DFT results

a-SiO2 slab with 4.1 surface OH per nm², tetrakis(dimethylamido)hafnium adsorbed on a full inhibitor layer of bis(dimethylamino)dimethylsilane (bound by SiMe2(NMe2)2 + H* → SiC4H12N* + C2H7N; 2.1 per nm²), less one molecule per cell,, 1.45 nm² cell by transition-state theory on rev-vdW-DF2//r2SCAN+rVV10 (remark: not checked against measurements; one patch of a glass that a learned potential made; the reference layer relaxed to a lower form; the slab has a lower form; with estimated vibrations) → log10 of the molecular desorption rate constant in s⁻¹ at 150 °C 12.4